Task: estimate the B3LYP-D4/C-PCM result for Sn-O scission by HF(aq) in Sn(CH3)(OH)2-OSn(OH)2CH3 (Sn-oxo resist cluster model) (with 3 extra explicit water molecules and 1 M etchant, route where the new group first attaches to the metal) (remark: this method missed its lab check; the metal has fewer neighbors than in many solids, so may react far more easily than its film; the metal may hold too few waters; ωB97M-V's barriers on metals are below measured ones; forms with a further bridge, which can be much lower, were left out).
Answer: free energy rise between the two structures that determine the ωB97M-V barrier (25 °C) 35.4 kJ/mol